First-principles data

| Compound | Symmetry | System | Theory | Result | lab value |
|---|---|---|---|---|---|
| hexagonal HfN | P63/mmc | uniaxial strain ∥ [0001]: -1.2% | DFT-PBEsol | length of lattice vector a 3.138 Å; cell parameter along the c axis 5.335 Å; ρ 14.05 g/cm³; mean nearest-neighbor separation 2.250 Å; smallest first-neighbour distance of nitrogen 2.250 Å; maximum distance from N to its first-shell neighbors 2.250 Å | unstrained HfN (cubic, Fm-3m): density = 13.84 g/cm³ (theoretical) |
| bütschliite CaK2C2O6 | - | under biaxial strain of -0.5% in the (0001) plane | SCAN | calculated direct gap E_g,dir 5.019 eV | - |
| trigonal AlGaPSb | P3m1 | - | GW (G0W0@PBE) | calculated E_gap 0.76 eV | - |
| rhombohedral BiSr3NaO6 | R-3c | uniaxial strain ∥ [1-100]: -1.2% | DFT-PBEsol | calculated direct gap E_g,dir 1.908 eV | - |